DFT results

- Au2Ag (space group Fddd): BLYP density of electronic states g(E) within roughly 0.4 eV on either side of the Fermi level 0.282 states/eV per atom
- CuYbSb₂ (space group P4/nmm), (100) surface plane, slab thickness = 12.9 Å: PBEsol surface energy 0.90 J/m2